DFT results

r2SCAN meta-GGA predicts that layered hexagonal AlN co-doped with 8.33 cat% Zn and 8.33 cat% Hf, held flat (clamped to the wurtzite phase's (0001) plane at -1% biaxial strain, one quasi-random Al40Zn4Hf4N48 cell) (remark: not checked against measurements) has a lattice constant a of 3.134 Å and a lattice constant c of 4.612 Å.
harmonic transition-state theory on rev-vdW-DF2 gives SiH2Cl2(ads) → SiH2Cl(ads) + Cl(ads) on Si-terminated NiSi2(111) at an Cl precoverage of 8.7 nm⁻² (1.15 nm² cell) (remark: this method missed its lab check on clean surfaces' barriers; the barrier may be too high, as the path starts above the reactants' lowest state; the surface itself rearranges; the layer rearranges into a higher form than its reference, and a lower one may exist) a log10 of the reaction probability per collision from the gas (300 °C, if the layer doesn't block it) of -29.3.
r²SCAN+rVV10 predicts that the band of the Si-O stretch of OH bonded to Si (3 modes per cell) at the reacting site before the step O-H* + Si(nPr)(OMe)3 → O-Si(nPr)(OMe)2* + MeOH on amorphous SiO2 surface with 4.1 OH groups per nm² (1.5 nm² cell) (remark: one small patch, and a learned potential made the glass) has a mean length of the stretching bonds of 1.627 Å and a Cartesian force constant between the bond's two atoms (along the bond) of 26.8 eV/Å².
HSE06 hybrid DFT gives a Ga atom (bonded to 4 N at 1.91 to 2.05 Å; 3.2 Å from the defect's centre; 4.3 Å into the GaN from the interface at the N face (000-1) of GaN) at a Ga vacancy (charge +3; 4.2 Å into the GaN from the interface at the N face (000-1) of GaN) in a stack of Al2O3/GaN(0001) (remark: one small model of the interface; the glass has partly ordered; atoms move off their sites) an intrinsic-atomic-orbital (IAO) charge of Ga (ground state) of 0.87 e.